compound, system, theory, remark, distance from the V centre to the nearest ligand C atom [angstrom], maximum centre-to-ligand V–C distance [angstrom], interatomic distance d(V-F) [angstrom], ∠(Cp_cent–V–F) [degrees]
gaseous VCpF⁻, "quintet, anion of: (cyclopentadienyl)fluorovanadium", ωB97X-D3(BJ), a ground state's spin is unsure; the ion is at best metastable, 2.340, 2.363, 1.896, 136